Calculated properties

indium zinc oxide (amorphous, 2 In per 1 Zn), O atom (bonded to 2 In and 2 Zn; 3.50 Å from the defect) at interstitial H (charge +1; as a hydroxyl; nearest metals Zn at 2.3 Å, In at 2.6 Å, In at 2.7 Å, In at 2.7 Å and In at 2.8 Å) / HSE06 on r2SCAN geometries (remark: such values missed their lab check; a learned potential made the glass; the structure isn't a minimum in HSE06) / C_Q (e²qQ/h) of ¹⁷O -2.29 MHz
alpha-Ge, As substitutional complexed with a Bi substitutional (As(Ge)–Bi(Ge)), lowest-energy structure taken separately for each charge / HSE06 (remark: the pair may not be bound) / lowest principal value of the elastic dipole tensor for q = +2, EF = E_VBM (positive = expansive) 8.9 eV / P2 (principal elastic dipole components ordered P1 ≤ P2 ≤ P3, positive = expansive), q = +2, EF = E_VBM 9.5 eV / largest principal value of the elastic dipole tensor in charge state +2 with the Fermi level at the VBM (positive for lattice expansion) 9.5 eV
encounter complex for gas-phase conversion of ZrCl4 and Ga(CH3)3 into Zr(CH3)Cl3 and Ga(CH3)2Cl by ligand exchange, total electron spin 0 / ωB97X-D3(BJ) / Zr–Cl distance (bond broken in the reaction) 2.53 Å / MBO of the Zr–Cl bond that breaks in the reaction 0.65 / Ga–C distance (bond broken in the reaction) 2.03 Å / MBO of the Ga–C bond that breaks in the reaction 0.81 / r(Zr–C) for the bond made in the reaction 2.69 Å / Zr-C MBO (bond formed on reaction) 0.31
cubic CdTe, Te vacancy complexed with H in an interstitial position (V(Te)–H(i)), charge -1, C2v symmetry, local vibrational mode: the 2nd highest of 3, a bend or wag of H across its bonds to Cd and Cd / PBEsol at r2SCAN's lattice (remark: the cell may be too small) / harmonic frequency calculated in the 64-atom host supercell with one k-point 541 cm⁻¹
a-Ru65Ti35, structure obtained by quenching the liquid / LDA on PBEsol geometries (remark: one sample is partly crystalline; a learned potential made the glass) / g(EF) 0.90 states/(eV atom)
gas-phase abstraction Cu(P(CH3)3)Cp + Cl → Cu(P(CH2)(CH3)2)Cp + HCl / ωB97X-D3(BJ) / entropy of the doublet transition state relative to the separated reactants at 298 K and 1 bar -116.1 J/(mol K) / ΔE_ZPE (doublet TS minus separated reactants) -17.5 kJ mol⁻¹
WC (P-6m2, #187), Br in an interstitial position (Br(i)), lowest-energy site, Br kicks out C and occupies its site, Br coordinated by 6 W and 9 C, host C displaced off-lattice / r²SCAN / smallest ħω of the three localized Br modes in a rigid host lattice 37 meV / Br vibrational energy ħω (middle of three modes, frozen host lattice) 39 meV / ħω_max of the three Br modes (fixed host) 40 meV
reaction Ru(dmbd)(CO)3* → Ru(CO)3* + dmbd* on Al-terminated RuAl(100) precovered with 1.2 dmbd per nm², 1.61 nm² cell, dmbd: 2,3-dimethylbutadiene / RPBE//rev-vdW-DF2 (remark: any barrier to entering the layer is left out) / transition-state level on the energy profile, with the gas-phase reactant as zero 0.85 eV
rock salt ZnO with La on 8.33% of the cation sites and compensating vacancies on 4.17% of the cation sites, stress-free, one quasi-random Zn42La4O48 cell / HSE06 on r2SCAN+rVV10 geometries (remark: the same calculation in r2SCAN+rVV10 missed its lab check) / relative energy with respect to the wurtzite phase 215.1 meV per formula unit
interstitial oxygen near the interface between amorphous HfO2 and the underlying amorphous Al2O3, z = 4.4 Å into a-HfO2 (z = 0 at interface 2), bonding neighbors: q = +2, 1 Hf + 2 O, and q = -2, 3 Hf / HISS (remark: one site in one model; not converged with the cell's size; the same calculation in HSE06 missed its lab check) / U_eff = E(q+1) + E(q−1) − 2E(q) at q = 0 1.27 eV / U_eff = E(q+1) + E(q−1) − 2E(q) at q = -1 -1.35 eV
clean hexagonal La2O3(0001) slab, ordered monolayer of the sulfonic acid C8H18O3S (R-SO3H → RSO3* + H*, R = octyl, H* on a surface anion), coverage 3.74 molecules nm⁻², 2 per surface cell / BEEF-vdW on rev-vdW-DF2 geometries (remark: this kind of calculation missed its lab check; such changes were mostly too negative; includes a rearrangement of the surface) / work function change upon coating (vacuum level shift, no band bending) -0.20 eV
ordered In0.25Al0.75P (P-43m, #215), C in an interstitial position (C(i)), chemically ordered alloy, elemental reservoirs (Δμi = 0 for all species) / rev-vdW-DF2 with HSE06 band edges (remark: a lower state may be missing; not checked against measurements) / defect formation energy at mid-gap 4.11 eV / equilibrium charge state for a mid-gap Fermi level 1 e